Calculated properties

With HSE06 hybrid DFT, we obtain for a neutral S antisite on the Mg site (S_Mg) in orthorhombic Ta2MgS4 (Imm2) (supercell of 35 atoms) a calculated widest gap near the Fermi level of 0.931 eV and a calculated gap between filled and empty levels of 0.000 eV.
Calculations on the (0001) surface plane of hexagonal RhBa3C3N3 (P6_3/m) (11.5 Å slab) with HISS yield an ionization energy of 1.84 eV.
Calculations on Bi incorporated on the Sb sublattice (Bi_Sb) in rhombohedral InCdSbTe (R3m) (1 out of 7) with r²SCAN+D3(BJ)-ATM+SOC (remark: doubtful: it includes the strain energy of another functional's geometry) yield a substitution energy of 0.43 eV.
With HSE06 hybrid DFT, we obtain for a sheet of MoVSe2Te2 (Pm) (2 layers) a calculated band gap of 0.00 eV.
Calculations on monoclinic Ge3Sn3Si2 (Cm) with HSE12 yield a calculated band gap of 0.84 eV.
With HSEsol, we obtain for okayamalite (Ca2B2SiO7) a calculated band gap of 7.56 eV.
Calculations on the (10-10) surface plane of hexagonal In3AgAu2Ca3 (P-62m) (6.8 Å slab) with WC (remark: doubtful: it includes the strain energy of another functional's geometry) yield a surface energy of 1.11 J/m².
Calculations on the (0 1 0) surface plane of monoclinic CoZrSi (P2_1/m) (5.7 Å slab) with DFT-LDA yield a work function of 4.44 eV.
Calculations on the (10-10) surface of Y3Ni2CuAl3 (P-62m) (6.0 Å film) with r2SCAN meta-GGA yield a mean distance to the nearest neighbour of 2.623 Å, a distance between the film's outermost nuclei of 4.716 Å and a shortest distance between two atoms of 2.535 Å.
Calculations on the (1 0 0) surface plane of orthorhombic TiZr3O8 (Cmmm) (10.1 Å slab) with SG4 (remark: doubtful: it includes the strain energy of another functional's geometry) yield a surface energy of 0.98 J/m².
Calculations on Ga substituting for Al in B2 PdAl (Pm-3m) (1 in 16) with mBEEF yield a substitution energy of 0.81 eV.
With SevenNet-0+D3(BJ) (machine-learned potential), we obtain for triclinic SnBa4Ge3O12 (P1) a transverse speed of sound in a polycrystal of 2.033 km/s and an elastic Debye temperature of 260.3 K.
Calculations on ZrCuSi (Pnma) with GGA-PBEsol yield a density of states within about 0.4 eV of the Fermi level of 0.444 states/eV per atom.
With GGA-PBEsol, we obtain for the (1 0 0) surface plane of orthorhombic AlBP2 (Pmn2_1) (5.2 Å slab) an electron affinity of 4.97 eV.
Calculations on the (1 0 0) surface plane of tetragonal Al3Ru4Mo (I4/mmm) (10.6 Å slab) with r2SCAN meta-GGA yield a work function of 4.88 eV.
With GGA-PBEsol, we obtain for a neutral Ta-on-Ti antisite in TiTaSb (I4/mmm) (30-atom cell, from the pure elements) a formation energy of 1.11 eV.
With r²SCAN+D3(BJ), we obtain for monoclinic ReMg7C12 (C2/m) (short dopant–dopant distance) (remark: doubtful: it includes the strain energy of another functional's geometry) an interaction energy of the pair (negative for attraction) of -0.586 eV.
Calculations on triclinic Ru4Sb3AsS4 (P1) with r2SCAN meta-GGA yield a formation energy of -0.52 eV per atom.
With HISS, we obtain for Sb substituting for Si (site 2 of 2) in Ti10Ge3Si3 (Amm2) (1 in 6) a density of states within about 0.4 eV of the Fermi level of 0.403 states/eV per atom.
With r2SCAN meta-GGA, we obtain for the (1 0 0) surface plane of tetragonal barium thioaluminate (BaAl2S4) (P4/nbm) (3.8 Å slab) an electron affinity of 2.57 eV.
Calculations on W incorporated on the Ta sublattice (W_Ta) (site 1 of 2) in orthorhombic RhTa (Pmma) (1 out of 12) with HSE06 hybrid DFT yield a density of states within about 0.4 eV of the Fermi level of 0.592 states/eV per atom.
Calculations on the (001) surface of MoAl2 (Cmcm) (11.0 Å film) with r2SCAN meta-GGA yield a mean distance to the nearest neighbour of 2.599 Å, a distance between the film's outermost nuclei of 9.304 Å and a shortest distance between two atoms of 2.580 Å.
Calculations on the (0 0 1) surface plane of monoclinic CuAgCo (C2/m) (13.5 Å slab) with HSEsol yield a density of states within about 0.2 eV of the Fermi level of 0.275 states/eV per atom and a spin polarisation near the Fermi level of -16.30 %.
Calculations on cubic Ir3Ba2O9 (I23) with r2SCAN meta-GGA yield a lattice constant a of 9.479 Å.
With DFT-LDA, we obtain for orthorhombic Sn3Cu4AgNi8 (Pmmm) a density of states within about 0.4 eV of the Fermi level of 0.491 states/eV per atom.
Calculations on Pt incorporated on the Si sublattice (Pt_Si) in tetragonal iron disilicide (12.5% Pt-doped) with BEEF-vdW (remark: doubtful: the average over energy may be far from the value at the Fermi level itself, and can even change the other way) yield a density of states within about 0.4 eV of the Fermi level of 0.559 states/eV per atom.
With r²SCAN+D3(BJ), we obtain for a two-dimensional (2D) nanosheet of orthorhombic ZrGeSeTe3 (Cmc2_1) (number of layers: 1) an electron effective mass of 0.53 electron masses.
With CHGNet 0.3.0 (machine-learned potential), we obtain for rhombohedral BiFe2CaO6 (R3) an elastic constant C44 of 39.86 GPa and a Poisson's ratio (Hill average) of 0.230.
With HSE06 hybrid DFT, we obtain for monoclinic HgBa2AsSb (P2_1/m) a formation energy of -1.00 eV per atom.
With r2SCAN meta-GGA, we obtain for tetragonal In2Cu4MnTi (P4/mmm) a density of states within about 0.4 eV of the Fermi level of 0.371 states/eV per atom, a spin polarisation near the Fermi level of 8.45 % and a largest spin moment on one atom of 3.956 μB.
Calculations on the (100) surface of Ag3Sn (Imm2) (4.7 Å film) with r2SCAN meta-GGA (remark: doubtful) yield a work function of 4.30 eV.
Calculations on the (11-20) surface plane of trigonal AlAu6La2 (P-3m1) (9.4 Å slab) with HSE06 hybrid DFT yield a density of states within about 0.2 eV of the Fermi level of 0.355 states/eV per atom.